DFT results

calcium tin oxide Ca₇Sn₃O₂ (Cmmm), (010) slab by r2SCAN => r2SCAN-calculated energy of nondissociative adsorption of N₂ -0.26 eV
Ca₂ZnSi₂O₇ (P4̄2₁m) by HSE06 => computed smallest direct band-gap energy E_g,dir 6.28 eV
magnesium hafnium chloride MgHfCl₆ (P3̄1c) by HSE06 => computed electronic band gap 5.42 eV
scandium iron silicide ScFe₄Si₂ (Pnnm) by r2SCAN => E_form -0.39 eV atom⁻¹